Simulation summary

perovskite-phase BaTiO₃ with La occupying 4 of the Ba sites and Al occupying 4 of the Ti sites in 8 formula units, 1 SQS cell, stress = 0 by r2SCAN+rVV10 (remark: not checked against measurements) -> formation energy relative to 0.5 perovskite BaTiO₃ + 0.5 perovskite LaAlO₃ 175.2 meV per formula unit